Computed values

optB88-vdW//rev-vdW-DF2 predicts that the reaction dmap* → CH3N(CH2)CH2CH(CH3)O* + H* on Al/Cu-terminated θ-CuAl2(101) (dmap: 1-dimethylamino-2-propoxide) (remark: the same calculation in rev-vdW-DF2 missed its lab check) has a forward barrier Ea,fwd, referenced to the adsorbed reactant of 1.79 eV.
r2SCAN+rVV10//rev-vdW-DF2 gives the Ir(100) surface reaction Ir(cyclo[CCH2CH2CHCHCH2CH2CH])(EtCp)* → Ir(EtCp)* + cyclo[CCH2CH2CHCHCH2CH2CH]* (remark: the same calculation in rev-vdW-DF2 missed its lab check; an adsorbate's ring lies on the surface, and has nearly left its metal; the saddle has no imaginary mode on a rigid slab; the barrier may be too low, as DFT didn't follow the whole path) a forward barrier Ea,fwd, referenced to the adsorbed reactant of 0.99 eV.
RPBE//rev-vdW-DF2 gives the surface reaction Ru(CO)5(ads) → Ru(CO)4(ads) + CO(ads) on NH-covered Ru(0001) (7.5 NH per nm²) (simulation cell of 1.59 nm² in the surface plane) (remark: a ligand is bound by another atom than usual; an adsorbed state may be short-lived; it may split as it lands; the layer has a lower arrangement that the search missed; the top lies below the separated reactants or products) a forward barrier Ea,fwd, referenced to the adsorbed reactant of -0.04 eV.
rev-vdW-DF2 predicts that H2O2* → OOH* + H* on Mo(110) precovered with 4.5 N(CH3)2/nm² (simulation cell of 1.12 nm² in the surface plane) (remark: this method missed its lab check on clean surfaces' barriers; the path may rise further; only an estimate, as no saddle converged; further bonds break past the saddle) has a forward barrier Ea,fwd, referenced to the adsorbed reactant of 0.12 eV, a reverse activation barrier from the separately adsorbed products of 0.37 eV and an apparent activation energy relative to the gas-phase reactant of -0.22 eV.
r2SCAN+rVV10//rev-vdW-DF2 predicts that the dissociation of adsorbed AlH(CH3)2 into adsorbed AlH(CH3) and CH3 on the Al/Ni-terminated NiAl(110) surface bearing 3.2 PF3 per nm² (simulation cell of 0.94 nm² in the surface plane) (remark: the same calculation in rev-vdW-DF2 missed its lab check on clean surfaces' barriers) has a forward barrier Ea,fwd, referenced to the adsorbed reactant of 0.35 eV, a reverse activation barrier from the separately adsorbed products of 0.55 eV, an apparent activation energy relative to the gas-phase reactant of -1.60 eV and a difference in gas-referenced transition-state energy between the covered and clean surfaces (covered − clean) of 0.18 eV.
r2SCAN+rVV10//rev-vdW-DF2 gives the reaction Rh(EtCp)(chd)* → Rh(chd)* + (EtCp)* on Rh(111) precovered with 1.3 (EtCp) per nm² (1.57 nm² cell, chd: 1,3-cyclohexadiene) (remark: the same calculation in rev-vdW-DF2 missed its lab check on clean surfaces' barriers; the path may rise further; only an estimate, as no saddle converged; the slab's lower magnetic state isn't used) a forward barrier Ea,fwd, referenced to the adsorbed reactant of 0.49 eV.
rev-vdW-DF2 gives surface reaction Al(CH3)Cl* → AlCl* + CH3* over Al-terminated D0_23-ZrAl3(110) (remark: this method missed its lab check; the top lies below the separated reactants or products) a forward barrier Ea,fwd, referenced to the adsorbed reactant of 0.41 eV.
RPBE//rev-vdW-DF2 predicts that HI_ad → H_ad + I_ad on WSi2(112) (tetragonal, Si termination, preadsorbed O at 14.5 nm⁻²) (simulation cell of 1.24 nm² in the surface plane) (remark: the surface itself rearranges; the layer has a lower arrangement that the search missed; the barrier may be too high, as the path starts above the reactants' lowest state; the layer rearranges into a higher form than its reference, and a lower one may exist; may include a further rebuilding of the surface; the reactant is unbound in this method, so this means little) has a forward barrier Ea,fwd, referenced to the adsorbed reactant of 2.19 eV.
optB88-vdW//rev-vdW-DF2 gives Ni(CH2CHCH2)2* dissociation to Ni(CH2CHCH2)(CH2CCH2)* + H* on the (111) face of Si-terminated NiSi2 carrying 2.6 N(CH3)2 per nm² (simulation cell of 1.15 nm² in the surface plane) (remark: the same calculation in rev-vdW-DF2 missed its lab check on clean surfaces' barriers; the barrier may be too low, as DFT didn't follow the whole path) a forward barrier Ea,fwd, referenced to the adsorbed reactant of 1.56 eV, an apparent activation energy relative to the gas-phase reactant of -0.71 eV and a difference in gas-referenced transition-state energy between the covered and clean surfaces (covered − clean) of 0.82 eV.
rev-vdW-DF2 gives the reaction Rh(Cp)* → Rh(cyclo[CCHCHCHCH])* + H* on Al/Rh-terminated RhAl(110) precovered with 4.9 AlCl per nm² (simulation cell of 1.01 nm² in the surface plane) (remark: this method missed its lab check on clean surfaces' barriers; an adsorbed state may be short-lived) a forward barrier Ea,fwd, referenced to the adsorbed reactant of 1.47 eV and a reverse activation barrier from the separately adsorbed products of 0.65 eV.
optB88-vdW//rev-vdW-DF2 gives CH2(ads) → CH(ads) + H(ads) on CoSi2(110) with mixed Co/Si termination (remark: the same calculation in rev-vdW-DF2 missed its lab check; a much lower path may exist) a forward barrier Ea,fwd, referenced to the adsorbed reactant of 1.29 eV.
rev-vdW-DF2 gives the reaction AlCpI2* → AlCpI* + I* on Al-terminated Ni2Al3(10-11) (remark: this method missed its lab check; an adsorbate's ring lies on the surface, and has nearly left its metal) a forward barrier Ea,fwd, referenced to the adsorbed reactant of 0.11 eV.
r2SCAN+rVV10//rev-vdW-DF2 gives the surface reaction NiCl2(ads) → NiCl(ads) + Cl(ads) on Ni/Si-terminated NiSi(111) initially covered with N(CH3)2 at 3.5 per nm² (simulation cell of 1.16 nm² in the surface plane) (remark: the same calculation in rev-vdW-DF2 missed its lab check on clean surfaces' barriers; the layer rearranges into a higher form than its reference, and a lower one may exist; it may split as it lands) a forward barrier Ea,fwd, referenced to the adsorbed reactant of 0.59 eV.
RPBE//rev-vdW-DF2 gives the reaction Al(N(CH3)2)Cl2* → AlCl2* + N(CH3)2* on Al/Cu-terminated η2-CuAl(001) (axes b < c < a) a forward barrier Ea,fwd, referenced to the adsorbed reactant of 1.22 eV and an apparent activation energy relative to the gas-phase reactant of -0.28 eV.
RPBE//rev-vdW-DF2 gives the reaction SiHCl3* → SiCl3* + H* on Si/Ti-terminated Ti5Si3(0001) (remark: the program warned about an electronic state; it probably has a faster way to split) a forward barrier Ea,fwd, referenced to the adsorbed reactant of 0.35 eV and an apparent activation energy relative to the gas-phase reactant of -1.06 eV.
r2SCAN+rVV10//rev-vdW-DF2 gives the reaction RuCl2(CO)3* → RuCl2(CO)2* + CO* on Ru/Si-terminated CsCl-type RuSi(110) precovered with 16.5 Ru per nm² (simulation cell of 0.97 nm² in the surface plane) (remark: the same calculation in rev-vdW-DF2 missed its lab check on clean surfaces' barriers; the program warned about an electronic state; an adsorbed state may be short-lived; it may split as it lands; the surface itself rearranges) a forward barrier Ea,fwd, referenced to the adsorbed reactant of 0.34 eV.